Simulation summary

Task: estimate the r2SCAN-D4//ωB97X-D3(BJ) result for the gas-phase dissociative ionization e⁻ + HfF3(NMe2) → HfF2(NMe2)⁺ + F + 2 e⁻ (remark: not checked against measurements).
Answer: thermodynamic threshold energy at 0 K 13.69 eV

Task: estimate the r2SCAN-D4//ωB97X-D3(BJ) result for the gas-phase ion-pair formation e⁻ + Rh(EtCp)(CO) → Rh(CO)⁺ + EtCp⁻ + e⁻ (remark: not checked against measurements; a ground state's spin is unsure).
Answer: thermodynamic threshold energy at 0 K 9.43 eV

Q: What does r2SCAN+rVV10 give for Ruddlesden-Popper Sr5Ti4O13 ((001) film clamped to the lattice of SrMoO3, space group Cmc21, the ideal Ruddlesden-Popper cell's axes a ≤ b) (remark: not checked against measurements)?
A: The lattice parameter along the a axis is 3.961 Å, the b is 3.961 Å, the unit-cell edge length c is 35.467 Å, the V$_{f}$.u. is 278.23 Å³ and the average cation–anion–cation bond angle between linked octahedra is 173.6 degrees.

Q: What does DD-PBE0 on HSE06 geometries give for Ir in an interstitial position in diamond cubic Si (Fd$\bar{3}$m, cubic) (charge 0, spin 1/2, about Cs symmetry, nucleus: Si with 4 Si at 2.36 to 2.37 Å, 5.95 Å from the atom with the most spin, mean of 2 alike) (remark: the isotropic part lacks core polarization)?
A: The A$_{iso}$(²⁹Si) is -9.83 MHz and the silicon-29 dipolar hyperfine coupling constant (A∥ − A$_{iso}$)/2 is -2.06 MHz.

Task: estimate the transition-state theory on r2SCAN+rVV10 result for the reaction Ru(tmm)(CO)3 → Ru(tmm)(CO)2* + CO (Ru(tmm)(CO)3 = tricarbonyl(trimethylenemethane)ruthenium) at a full inhibitor layer of (dimethylamino)trimethylsilane (bound by SiMe3(NMe2) + H* → SiC3H9* + C2H7N; 2.5 per nm²) on amorphous HfO$_{2}$ surface bearing 6.7 OH groups per nm² (1.19 nm² cell, gas at 10 Pa) (remark: not checked against measurements; a higher saddle may lie on the way; an unconfirmed saddle; one patch of a glass that a learned potential made; with estimated vibrations).
Answer: k$_{B}$ T² d ln k/dT for the reaction from the adsorbed state at 250 °C 2.93 eV, log10 of the pre-exponential factor for the reaction from the adsorbed state in s⁻¹ at 250 °C 13.2, decadic logarithm of the rate coefficient in s⁻¹ for reaction out of the adsorbed state at 250 °C -15.0, log10 of the reverse rate constant in s⁻¹ at 250 °C 7.4 and log10 of the reaction probability at 250 °C -26.7

Task: estimate the HSE06//r2SCAN+rVV10 result for HF-covered rutile TiO$_{2}$(110) (3.5 HF/nm², initially bare) (1.15 nm² cell) (remark: a rebuilt layer, which a real surface needn't reach; sensitive to the slab's thickness).
Answer: modification-induced vacuum level shift, measured against the potential deep inside the slab 0.06 eV

Q: What does ωB97M-V//ωB97X-D3(BJ) give for the gas-phase dissociation tBu-amd → (CH3)3CNCNC(CH3)3 + CH3 (parent molecule: the neutral radical of the N,N'-di-tert-butylacetamidinato ligand) (remark: not checked against measurements)?
A: The dissociation energy at 0 K is 0.65 eV.

Task: estimate the ωB97M-V//PBE0-D3(BJ) result for the gas-phase reaction Nb((CH3)3CN)(N(CH3)2)3 → NbH((CH3)3CN)(N(CH3)2)2 + CH3NCH2 (remark: not checked against measurements).
Answer: heat of reaction, ΔH, at 298 K 173.5 kJ/mol